Task: estimate the r²SCAN result for monoclinic Nb₅Ta₂ (C2/m, #12).
Answer: unit cell dimension a 9.891 angstrom, unit-cell parameter b 4.678 angstrom and cell length c 5.481 angstrom

Q: What does PBEsol give for tetragonal MnCs₂F₂Cl₄ (I4/mmm, #139)?
A: The maximum local spin moment is 2.521 Bohr magnetons.

Q: What does PET-OMAD-S (machine-learned potential) give for tetragonal ZnYMgCa (P4mm, #99)?
A: The bulk modulus K is 38 GPa.

Task: estimate the PBEsol result for a (110)-oriented surface of tetragonal In₂ZnLa₃ (P4/mmm, #123) (thickness t = 10.6 Å).
Answer: workfunction 3.0 eV

Q: What does HSE06 give for a (010)-oriented surface of monoclinic HgCdSe₂ (Cm, #8) (thickness t = 8.7 Å)?
A: The surface energy is 0.2 J m-2.

Q: What does PBEsol give for monoclinic LiNaCs₂Ge₂F₁₂ (C2, #5)?
A: The median of the energy distribution of optical transitions is 13.87 eV and the mixing energy relative to CsLiGeF₆ and CsNaGeF₆ in the P312 structure is 2.653 meV/atom.

Q: What does HSE06 give for a (0001)-oriented surface of rhombohedral NiMgO₃ (R-3, #148) (thickness t = 18.0 Å) (remark: doubtful: the cell may not be fully relaxed)?
A: The calculated direct band gap is 2.714 eV.

Q: What does HSEsol give for tetragonal GaNiNb₄ (P4/mcc, #124)?
A: The electronic DOS in a window of about ±0.4 eV centered on the Fermi energy is 0.573 states/eV per atom.

Q: What does PBEsol give for the neutral O interstitial (Oᵢ) in tetragonal MoWTa₁₄ (P4/mmm, #123) (relative to the pure elements, supercell of 32 atoms)?
A: The defect formation energy is -3.4 eV.

Q: What does r²SCAN give for tetragonal In₄SbTe₃ (I4/mmm, #139)?
A: The unit cell dimension a is 6.198 angstrom and the cell length c is 12.32 angstrom.

Q: What does HSE06 give for a neutral P-on-Al antisite defect (P(Al)) (site 5 of 6) in monoclinic Al₃N₂P (Cm, #8) (supercell of 36 atoms)?
A: The calculated largest energy gap near the Fermi level is 0.788 eV and the calculated HOMO-LUMO energy gap ΔEHL is 0.000 eV.

Q: What does HSE06 give for the neutral vanadium self-interstitial in monoclinic Sn₂VTiS₈ (C2/m, #12) (supercell of 24 atoms)?
A: The electronic DOS in a window of about ±0.4 eV centered on the Fermi energy is 0.026 states/eV per atom, the spin polarisation of the electronic states near the Fermi level is 55.69 %, the total spin magnetic moment of the cell is 7 Bohr magnetons and the maximum local spin moment is 2.549 Bohr magnetons.

Task: estimate the PBEsol result for orthorhombic Zn₆Cu₅ (Immm, #71).
Answer: cell volume per atom 13 Å³/atom

Q: What does HSE06 give for orthorhombic Cd₂SnCaO₄ (Pmm2, #25)?
A: The ΔHf is -1.5 eV atom⁻¹.

Task: estimate the r²SCAN result for Na5HCl3F (Cm).
Answer: cell volume per atom 19 Å³/atom

Task: estimate the PET-OMat-S+D3(BJ) (machine-learned potential) result for a free-standing 2D crystal of 2H-SnS₂ (P-3m1, #164) (thickness 1 layer).
Answer: cleavage energy 0.3 J m-2

Task: estimate the MS-PBEl result for the (101) surface of Hf4IrAs (P4/mcc) (6.3 Å film) (remark: doubtful: it includes the strain energy of another functional's geometry).
Answer: surface energy 1.8 J m-2

Task: estimate the r²SCAN result for triclinic Al₂Ga₂In₂N₃AsP₂ (P1, #1).
Answer: mean nearest-neighbour (NN) separation for indium 2.291 angstrom

Q: What does HSE06 give for monoclinic Ga₂AlCd₃As₃Se₃ (Cm, #8)?
A: The calculated bandgap energy is 1.4 eV.

Q: What does r²SCAN give for a neutral missing Hf atom (v(Hf)) in trigonal ZrHfAsP (P-3m1, #164) (supercell of 32 atoms)?
A: The average outward relaxation of the first-neighbor shell around the defect is -0.033 angstrom and the max. displacement of host atoms is 0.075 angstrom.

Task: estimate the r²SCAN result for a (001)-oriented surface of orthorhombic NiPt₅Fe₆ (Immm, #71) (thickness t = 16.9 Å).
Answer: electronic DOS in a window of about ±0.2 eV centered on the Fermi energy 0.692 states/eV per atom, spin polarisation of the electronic states near the Fermi level -59.14 % and maximum local spin moment 3.396 Bohr magnetons

Task: estimate the r²SCAN result for monoclinic CrTi₃HfN₄ (Cm, #8).
Answer: average distance between Ti and its 5 nearest neighbours 2.120 angstrom and average distance between Hf and its 5 nearest neighbours 2.157 angstrom

Task: estimate the rev-vdW-DF2 result for Ir5ZnAl4 (P4/mmm) (remark: doubtful: it includes the strain energy of another functional's geometry).
Answer: ΔHf -0.8 eV atom⁻¹

Q: What does r²SCAN give for monoclinic V₂Nb₂B₃ (C2/m, #12)?
A: The average distance between V and its 4 nearest neighbours is 2.095 angstrom.